Computed values

Q: What does r2SCAN+rVV10//rev-vdW-DF2 give for the CF₂CO adsorbate on Ru(0001) (remark: the same calculation in rev-vdW-DF2 missed its lab check on binding energies)?
A: The adsorption free energy in the harmonic approximation at 200 °C and 10 Pa is -2.35 eV, the adsorption free energy in the harmonic approximation at 300 °C and 10 Pa is -2.06 eV and the adsorption free energy in the harmonic approximation at 400 °C and 10 Pa is -1.77 eV.

Task: estimate the RPBE//rev-vdW-DF2 result for Al(N(CH3)2)(CH3)2 adsorbed on Mo(321) (remark: the same calculation in rev-vdW-DF2 missed its lab check on binding energies; some starts fell apart, so it may be short-lived).
Answer: adsorption free energy in the harmonic approximation at 200 °C and 10 Pa -0.01 eV, adsorption free energy in the harmonic approximation at 300 °C and 10 Pa 0.29 eV and adsorption free energy in the harmonic approximation at 400 °C and 10 Pa 0.60 eV

Task: estimate the optB88-vdW//rev-vdW-DF2 result for SiCl₂/MoSi₂(110) (tetragonal phase, Mo/Si-terminated) (remark: the same calculation in rev-vdW-DF2 missed its lab check on binding energies).
Answer: adsorption free energy in the harmonic approximation at 200 °C and 10 Pa -1.06 eV, adsorption free energy in the harmonic approximation at 300 °C and 10 Pa -0.80 eV and adsorption free energy in the harmonic approximation at 400 °C and 10 Pa -0.55 eV

Q: What does rev-vdW-DF2 give for adsorbed Al(CH₃)Cl₂ on Al-terminated Al₃Ti(110) (remark: this method missed its lab check on binding energies)?
A: The adsorption free energy in the harmonic approximation at 200 °C and 10 Pa is -0.47 eV, the adsorption free energy in the harmonic approximation at 300 °C and 10 Pa is -0.22 eV and the adsorption free energy in the harmonic approximation at 400 °C and 10 Pa is 0.04 eV.

Task: estimate the optB88-vdW//rev-vdW-DF2 result for Co(iPr-dad)2 adsorbed on Si-terminated CoSi2(111) (iPr-dad: 1,4-diisopropyl-1,4-diazabutadiene) (remark: the same calculation in rev-vdW-DF2 missed its lab check on binding energies).
Answer: adsorption free energy in the harmonic approximation at 200 °C and 10 Pa -0.04 eV, adsorption free energy in the harmonic approximation at 300 °C and 10 Pa 0.29 eV and adsorption free energy in the harmonic approximation at 400 °C and 10 Pa 0.62 eV

Q: What does optB88-vdW//rev-vdW-DF2 give for chd adsorbed on Si-terminated tetragonal WSi2(112) (chd: 1,3-cyclohexadiene) (remark: the same calculation in rev-vdW-DF2 missed its lab check on binding energies)?
A: The adsorption free energy in the harmonic approximation at 200 °C and 10 Pa is -0.70 eV, the adsorption free energy in the harmonic approximation at 300 °C and 10 Pa is -0.41 eV and the adsorption free energy in the harmonic approximation at 400 °C and 10 Pa is -0.13 eV.

Task: estimate the r2SCAN+rVV10//rev-vdW-DF2 result for SiHI3 adsorbed on Si-terminated Mo3Si(110) (remark: the same calculation in rev-vdW-DF2 missed its lab check on binding energies).
Answer: adsorption free energy in the harmonic approximation at 200 °C and 10 Pa -0.87 eV, adsorption free energy in the harmonic approximation at 300 °C and 10 Pa -0.60 eV and adsorption free energy in the harmonic approximation at 400 °C and 10 Pa -0.34 eV

Q: What does optB88-vdW//rev-vdW-DF2 give for chd adsorbed on Si-terminated C54-TiSi2(111) (chd: 1,3-cyclohexadiene) (remark: the same calculation in rev-vdW-DF2 missed its lab check on binding energies)?
A: The adsorption free energy in the harmonic approximation at 200 °C and 10 Pa is 0.54 eV, the adsorption free energy in the harmonic approximation at 300 °C and 10 Pa is 0.82 eV and the adsorption free energy in the harmonic approximation at 400 °C and 10 Pa is 1.11 eV.

Task: estimate the RPBE//rev-vdW-DF2 result for adsorbed Al(C₂H₅)F₂ on Al/Co-terminated CoAl(110) (remark: the same calculation in rev-vdW-DF2 missed its lab check on binding energies).
Answer: adsorption free energy in the harmonic approximation at 200 °C and 10 Pa 0.46 eV, adsorption free energy in the harmonic approximation at 300 °C and 10 Pa 0.74 eV and adsorption free energy in the harmonic approximation at 400 °C and 10 Pa 1.01 eV

Task: estimate the r2SCAN+rVV10//rev-vdW-DF2 result for Ir(EtCp)(chd) adsorbed on Ir(211) (chd: 1,3-cyclohexadiene) (remark: the same calculation in rev-vdW-DF2 missed its lab check on binding energies).
Answer: adsorption free energy in the harmonic approximation at 200 °C and 10 Pa -4.23 eV, adsorption free energy in the harmonic approximation at 300 °C and 10 Pa -3.92 eV and adsorption free energy in the harmonic approximation at 400 °C and 10 Pa -3.60 eV

Task: estimate the r2SCAN+rVV10//rev-vdW-DF2 result for Al(CH2CHCH2)Cl2 adsorbed on Al/Ni-terminated NiAl(110) (remark: the same calculation in rev-vdW-DF2 missed its lab check on binding energies).
Answer: adsorption free energy in the harmonic approximation at 200 °C and 10 Pa -0.63 eV, adsorption free energy in the harmonic approximation at 300 °C and 10 Pa -0.34 eV and adsorption free energy in the harmonic approximation at 400 °C and 10 Pa -0.05 eV

Task: estimate the r2SCAN+rVV10//rev-vdW-DF2 result for cyclo[C(CH₂CH₃)CH₂CH₂CH₂CH]* on Al-terminated RuAl(100) (remark: the same calculation in rev-vdW-DF2 missed its lab check on binding energies).
Answer: adsorption free energy in the harmonic approximation at 200 °C and 10 Pa 0.54 eV, adsorption free energy in the harmonic approximation at 300 °C and 10 Pa 0.82 eV and adsorption free energy in the harmonic approximation at 400 °C and 10 Pa 1.11 eV

Task: estimate the rev-vdW-DF2 result for the CF₂O adsorbate on Rh(111) (remark: this method missed its lab check on binding energies).
Answer: adsorption free energy in the harmonic approximation at 200 °C and 10 Pa 0.70 eV, adsorption free energy in the harmonic approximation at 300 °C and 10 Pa 0.96 eV and adsorption free energy in the harmonic approximation at 400 °C and 10 Pa 1.22 eV

Q: What does optB88-vdW//rev-vdW-DF2 give for AlH₂(CH₃) adsorbed on Al-terminated γ-TiAl(110) (remark: the same calculation in rev-vdW-DF2 missed its lab check on binding energies)?
A: The adsorption free energy in the harmonic approximation at 200 °C and 10 Pa is -0.65 eV, the adsorption free energy in the harmonic approximation at 300 °C and 10 Pa is -0.39 eV and the adsorption free energy in the harmonic approximation at 400 °C and 10 Pa is -0.14 eV.

Q: What does rev-vdW-DF2 give for the SiI₂(CH₃)₂ adsorbate on Cu(111) (remark: this method missed its lab check on binding energies)?
A: The adsorption free energy in the harmonic approximation at 200 °C and 10 Pa is 0.54 eV, the adsorption free energy in the harmonic approximation at 300 °C and 10 Pa is 0.79 eV and the adsorption free energy in the harmonic approximation at 400 °C and 10 Pa is 1.05 eV.

Task: estimate the r2SCAN+rVV10//rev-vdW-DF2 result for SiH₃OC(CH₃)(CHC(CH₃)(O)) on the Si-terminated PtSi(011) surface (b < a < c) (remark: the same calculation in rev-vdW-DF2 missed its lab check on binding energies; a lower, chelated state may have been missed).
Answer: adsorption free energy in the harmonic approximation at 200 °C and 10 Pa -1.47 eV, adsorption free energy in the harmonic approximation at 300 °C and 10 Pa -1.17 eV and adsorption free energy in the harmonic approximation at 400 °C and 10 Pa -0.87 eV

Q: What does rev-vdW-DF2 give for the HCHO adsorbate on Ni(111) (remark: this method missed its lab check on binding energies)?
A: The adsorption free energy in the harmonic approximation at 200 °C and 10 Pa is 0.27 eV, the adsorption free energy in the harmonic approximation at 300 °C and 10 Pa is 0.52 eV and the adsorption free energy in the harmonic approximation at 400 °C and 10 Pa is 0.78 eV.

Task: estimate the rev-vdW-DF2 result for Al/Sc-terminated Al₃Sc(111) with adsorbed cyclo-C(CH₂)CHCHCHCH (remark: this method missed its lab check on binding energies).
Answer: adsorption free energy in the harmonic approximation at 200 °C and 10 Pa -1.11 eV, adsorption free energy in the harmonic approximation at 300 °C and 10 Pa -0.83 eV and adsorption free energy in the harmonic approximation at 400 °C and 10 Pa -0.56 eV

Task: estimate the rev-vdW-DF2 result for CO adsorbed on the N-terminated (101̄1) surface of ε-TaN (remark: this method missed its lab check on binding energies).
Answer: adsorption free energy in the harmonic approximation at 200 °C and 10 Pa -0.72 eV, adsorption free energy in the harmonic approximation at 300 °C and 10 Pa -0.46 eV and adsorption free energy in the harmonic approximation at 400 °C and 10 Pa -0.21 eV

Q: What does r2SCAN+rVV10//rev-vdW-DF2 give for adsorbed MoF₃ on Si-terminated Mo₅Si₃(110) (remark: the same calculation in rev-vdW-DF2 missed its lab check on binding energies)?
A: The adsorption free energy in the harmonic approximation at 200 °C and 10 Pa is -1.89 eV, the adsorption free energy in the harmonic approximation at 300 °C and 10 Pa is -1.59 eV and the adsorption free energy in the harmonic approximation at 400 °C and 10 Pa is -1.31 eV.

Task: estimate the rev-vdW-DF2 result for the WO₂I adsorbate on W(110) (remark: this method missed its lab check on binding energies; some starts fell apart, so it may be short-lived).
Answer: adsorption free energy in the harmonic approximation at 200 °C and 10 Pa -3.96 eV, adsorption free energy in the harmonic approximation at 300 °C and 10 Pa -3.66 eV and adsorption free energy in the harmonic approximation at 400 °C and 10 Pa -3.36 eV

Task: estimate the rev-vdW-DF2 result for adsorbed O₂ on N/Ti-terminated TiN(100) (remark: this method missed its lab check on binding energies).
Answer: adsorption free energy in the harmonic approximation at 200 °C and 10 Pa -1.78 eV, adsorption free energy in the harmonic approximation at 300 °C and 10 Pa -1.53 eV and adsorption free energy in the harmonic approximation at 400 °C and 10 Pa -1.27 eV

Q: What does r2SCAN+rVV10//rev-vdW-DF2 give for CH₃NH₂ adsorbed on the NiSi (010) facet terminated by nickel and silicon (b axis shortest, c axis longest) (remark: the same calculation in rev-vdW-DF2 missed its lab check on binding energies)?
A: The adsorption free energy in the harmonic approximation at 200 °C and 10 Pa is -0.36 eV, the adsorption free energy in the harmonic approximation at 300 °C and 10 Pa is -0.11 eV and the adsorption free energy in the harmonic approximation at 400 °C and 10 Pa is 0.14 eV.

Q: What does optB88-vdW//rev-vdW-DF2 give for Ni(CH2CHCH2)Cp adsorbed on Ni-terminated δ-Ni2Si(100) (axes b < a < c) (remark: the same calculation in rev-vdW-DF2 missed its lab check on binding energies)?
A: The adsorption free energy in the harmonic approximation at 200 °C and 10 Pa is -1.68 eV, the adsorption free energy in the harmonic approximation at 300 °C and 10 Pa is -1.38 eV and the adsorption free energy in the harmonic approximation at 400 °C and 10 Pa is -1.08 eV.